compound	space group	method	formation energy from the elements [eV/atom]
trigonal TiPbTeO6	P-31c	r2SCANh	-1.93
cubic Sn3TiSb5	P-43n	DFT (PBEsol)	-0.13
Y3NiO6	P-1	r2SCAN+U	-3.16
orthorhombic Pd2TaSe4	Pmc21	r2SCAN+rVV10	-0.61
rhombohedral Ga2Sr2Si3O9	R3	r2SCAN meta-GGA	-2.64
triclinic Ir2SrO5	P-1	r2SCAN meta-GGA	-1.44
orthorhombic beryllium silicon nitride (BeSiN2)	Pmc21	r2SCAN meta-GGA	-1.40
monoclinic In2Ge3N4	C2/m	r2SCAN meta-GGA	-0.10
cubic OsAlBa2O6	Fm-3m	r2SCAN meta-GGA	-2.55
tetragonal CrTi3C4	I4/mmm	r2SCAN meta-GGA	-0.68
tetragonal GaSc2Sr2BaLiAs2O5	I-4m2	r2SCAN meta-GGA	-2.63
monoclinic Sc2SiSe5	C2/m	r2SCAN+rVV10	-1.37
tetragonal NbOsMg2K4O6F6	I4/mmm	r2SCAN+rVV10	-2.84
orthorhombic RuBa3O5	Pnma	r2SCAN meta-GGA	-2.32
monoclinic Ti3SrNa2Se6	C2/m	revTPSS	-1.33
triclinic Sc6Si	P-1	r2SCAN meta-GGA	-0.25
NiCuSi2	Cmcm	r2SCAN meta-GGA	-0.27
Ag2Zn2O3(O2)	C2	r2SCAN meta-GGA	-0.72
monoclinic NiYCaF7	P21	r2SCAN+U	-3.74
monoclinic MnW4Si2	C2	r2SCAN meta-GGA	-0.13
trigonal Hf2PNS	P3m1	r2SCAN+rVV10	-1.71
AgScMoO5	Cccm	r2SCAN meta-GGA	-2.28
monoclinic SnMg4O5	C2/m	r2SCAN+rVV10	-2.60
orthorhombic FeLi2N2	Ibam	DFT (PBEsol)	-0.44